Calculated properties

Formula & Space group & Case & Method & Remark & Result \\
\hline
TiCo2NiSi2 & Pmc21 & - & PBE & - & density of states N(E) averaged over approximately EF ± 0.4 eV 0.679 states/eV per atom \\
HgCu2SiTe4 & C2, #5 & - & LDA & - & V/N 27.1 Å^3/atom \\
Ti-Nb-Ru compound TiNbRu2 & P4/mmm, #123 & - & r2SCAN & - & enthalpy of formation -0.53 eV atom⁻¹ \\
strontium magnesium selenide SrMgSe2 & R-3m, #166 & -1.5% biaxial strain in the (0001) plane & PET-OMat-S+D3(BJ) (machine-learned potential) & without LO-TO splitting & maximum zone-center phonon frequency (no LO-TO splitting) 266 1/cm \\
Ti4Ni3P8 & P-4m2 & - & PBE & - & V/N 13.7 Å^3/atom \\
ordered Ge0.25Si0.75O2 & Cmmm, #65 & +0.8% biaxial strain in the (001) plane & PBE & - & directionally averaged hole effective mass (harmonic mean) 1.349 mₑ \\
tin selenide SnSe2 & - & sheet, +2.4% uniaxial strain in its plane, at right angles to a shortest lattice vector, other dimensions held & HSE06@PBE & - & calculated energy band gap 1.32 eV \\
Zn8S5Se3 & P3m1 & +1% biaxial strain in the (0001) plane & PET-MAD-S 1.6 (machine-learned potential) & - & V/N 21.0 Å^3/atom \\